Task: estimate the r²SCAN+rVV10 result for a free-standing (001) film of 6 cation layers cut from monoclinic (P21/c) HfO2 (2×1 cell, bare, doped with 1 Y for Hf and 1 interstitial H per 53 Å² cell, dopants in the second cation layer) (remark: this method missed its lab check; includes a move of the H to the surface).
Answer: ΔE_seg of Y from the middle of the slab (favorable if < 0) -1.106 eV per Y

Q: What does PBEsol on r²SCAN+rVV10 geometries give for a substrate-free Hf0.5Zr0.5O2 film 6 cation layers thick, cut parallel to the (101) plane of the tetragonal P42/nmc crystal (indexed on a 3.6 × 3.6 × 5.2 Å cell, Hf and Zr in alternate planes, bare, doped with 1 Y for Hf and 1 interstitial H per 45 Å² cell, dopants in the second cation layer) (remark: the same calculation in r2SCAN+rVV10 missed its lab check; the doped film is only metastable; the doped film is only metastable with the dopants in the middle)?
A: The ΔE_seg of Y from the middle of the slab (favorable if < 0) is -0.572 eV per Y.